First-principles data

At the PBEsol on HSE06 geometries level, Pb at the Zr position in monoclinic ZrO2 [P21/c, monoclinic] (charge +1, spin 1/2, about C1 symmetry, nucleus: Zr with 7 O at 2.06 to 2.28 Å, 2.13 Å from the atom with the most spin) (remark: the isotropic part lacks core polarization) shows an axial hyperfine parameter b of ⁹¹Zr (defined by A∥ = a + 2b) of 0.27 MHz.